First-principles data

Task: estimate the SevenNet-l3i5 (machine-learned potential) result for orthorhombic GdLuO3 (Pnma).
Answer: ΔEf -3.5 eV/atom

Q: What does PBE give for cubic YTaMo4 (F-43m)?
A: The atomic volume is 18 Å3/atom.

Task: estimate the SevenNet-l3i5 (machine-learned potential) result for double perovskite LiLa2TaO6 (remark: without LO-TO splitting).
Answer: maximum zone-center phonon frequency (no LO-TO splitting) 705 cm⁻¹

Q: What does PBEsol give for a tetragonal Co2HfSi2(100) slab (I4/mmm) (3.7 Å thick film)?
A: The DOS near EF (about ±0.2 eV) is 0.861 states/eV per atom.